Simulation summary

Q: What does r2SCAN0 give for BaMnF4 (Cmc21) (remark: in its own antiferromagnetic order)?
A: The magnetic moment per atom is 0.00 Bohr magnetons per atom.

When ZnS (F-43m) is measured, the refractive index is 2.4 (cubic, at 632 nm, 298 K). When ZnS (wurtzite, P63mc) is measured, the size of the birefringence is 0.02.
Q: What does HSE06+D3 give for zincblende zinc(II) sulfide (remark: of the electrons alone, at long wavelengths)?
A: The real part of the refractive index is 2.27 and the birefringence is 0.000.